Computed values

According to DFT-r2SCAN, Ca3HfTiO7 [I4mm] has a ΔEf of -3.45 eV atom⁻¹.
At the LAK level, rhombohedral VAlS₃ [#155] (remark: doubtful: it includes the strain energy of another functional's geometry) shows a ΔEf of -1.17 eV atom⁻¹.
At the DFT-PBEsol level, tetragonal Ni₃Cd₂Ga [#123] shows a ΔEf of -0.16 eV atom⁻¹.
At the DFT-PBE level, alpha-caustic soda [#63] (started as P21/m) shows a ΔEf of -1.31 eV atom⁻¹. Experimentally, it has a formation enthalpy of -425.61 kJ/mol (298.15 K).
At the PET-OMat-S (machine-learned potential) level, tetragonal CoPt₃Ge₂Si₂ [#99] shows a ΔEf of -0.38 eV atom⁻¹.
At the DFT (LDA) level, trigonal Sn₃STe₂ [#156] (P3m1 order with 17% unlike pairs) shows a ΔEf of -0.36 eV atom⁻¹.
At the PBE+D3(BJ) level, Ga4Se3S [P3m1] shows a ΔEf of -0.60 eV atom⁻¹.
According to rev-vdW-DF2, rhombohedral GeSb₂Se₄ [#160] has a ΔEf of -0.25 eV atom⁻¹.
According to optB88-vdW, rhombohedral Na₂Ga₂Se₃Te [#160] (remark: doubtful: it includes the strain energy of another functional's geometry) has a ΔEf of -0.24 eV atom⁻¹.
At the DFT-PBEsol level, BaBi2HfO6 [R32] shows a ΔEf of -2.02 eV atom⁻¹.
According to DFT-PBE, hexagonal Mg₃NiGa₉Si₅ [#189] has a ΔEf of 0.00 eV atom⁻¹.
According to DFT-PBEsol, tetragonal Mg₂CdFeO₄ [#123] has a ΔEf of -1.28 eV atom⁻¹.
At the DFT-PBE level, T′-La2PdO4 [I4/mmm] (remark: doubtful: it includes the strain energy of another functional's geometry) shows a ΔEf of -2.35 eV atom⁻¹.
According to revPBE, tetragonal LaInBi [#109] has a ΔEf of -0.46 eV atom⁻¹.
At the DFT (LDA) level, tetragonal PtAg₂Ir₃ [#99] shows a ΔEf of 0.08 eV atom⁻¹.
At the DFT-r2SCAN level, tetragonal ditantalum pentoxide (Ta₂O₅) [#139] shows a ΔEf of -2.94 eV atom⁻¹. Measurements on Ta2O5 (β, orthorhombic) find a formation enthalpy of -2047.3 kJ/mol, or -3.0313 eV/atom.
According to PW91, TiSi2O6 [C222] (remark: doubtful: it includes the strain energy of another functional's geometry) has a ΔEf of -2.88 eV atom⁻¹.
At the LAK level, hexagonal W₂SSe₃ [#187] (remark: doubtful: it includes the strain energy of another functional's geometry) shows a ΔEf of -0.56 eV atom⁻¹.
According to DFT-PBEsol, orthorhombic MgHgSeTe [#25] has a ΔEf of -0.56 eV atom⁻¹.
At the DFT-PBE level, rhombohedral Ta₅Al₂C₃ [#166] shows a ΔEf of -0.59 eV atom⁻¹.
At the DFT-PBEsol level, cubic Nb₆InSn [#200] (remark: doubtful: it includes the strain energy of another functional's geometry) shows a ΔEf of -0.11 eV atom⁻¹.
At the PET-MAD-S 1.6 (machine-learned potential) level, hexagonal LaIr₃Si₂ [#191] shows a ΔEf of -1.02 eV atom⁻¹.
At the PET-OMat-S (machine-learned potential) level, trigonal Cs₄RhAuC₄ [#164] shows a ΔEf of 0.11 eV atom⁻¹.
According to DFT-PBEsol, AlGaNAs [Pm] has a ΔEf of -0.50 eV atom⁻¹.